DFT results

| Formula | Symmetry | System | Theory | Remark | Result |
|---|---|---|---|---|---|
| zirconium(III) nitride | Fm3̄m | free-standing (100) nanofilm (thickness 1.83 nm), thickness 8 ML, temperature 300 K, current direction [001] | DFT (r2SCAN) | not checked against measurements | ballistic conductance per width (Fermi level shifted by -0.2 eV) 21.4 G₀/nm; ballistic conductance per width (Fermi level shifted by -0.1 eV) 21.7 G₀/nm; ballistic conductance per width (Fermi level shifted by +0.1 eV) 22.4 G₀/nm; ballistic conductance per width (Fermi level shifted by +0.2 eV) 23.4 G₀/nm |
| the reaction CH2OH* → HCHO* + H* on Pt(111) | - | - | r²SCAN+rVV10//rev-vdW-DF2 | not checked against measurements | reaction energy (each species adsorbed separately) 0.19 eV |
| the aqueous cleavage of the Si-N bond of Si(OSiH3)2(NH2)-NHSiH3 (a cluster model of silicon oxynitride) by F⁻ | - | 3 further explicit waters, etchant at 1 mol/L, associative path | ωB97M-V/SMD//B3LYP-D4 | this method missed its lab check; in ωB97M-V/SMD it lies below a neighboring minimum, so is no barrier from that side | Gibbs energy of the fourth transition state relative to the separated reactants (H transfer, 25 °C) 46.2 kJ/mol; Gibbs energy of the fifth transition state relative to the separated reactants (H transfer, 25 °C) 54.9 kJ/mol |
| an O vacancy holding one H in amorphous In2O3 | - | - | hybrid DFT (HSE06) | a learned potential made the glass; not checked against measurements; in r2SCAN it would probably ionise first at most sites | standard deviation over sites of the lowest single-hop barrier (charge +1, H moves among the metals) 0.61 eV |